At the GLLB-SC level, Sr3SeTe2 (space group P-3m1) shows a calculated minimum direct energy gap of 4.193 eV.